MoPtSi (Pnma) by DFT (r2SCAN) → density 12.24 g cm⁻³, mean nearest-neighbor separation 2.391 Å, unit cell dimension a 6.029 Å, b-axis lattice constant 3.973 Å, lattice constant c 7.229 Å, mean interatomic distance between platinum and its 4 nearest neighbouring atoms 2.436 Å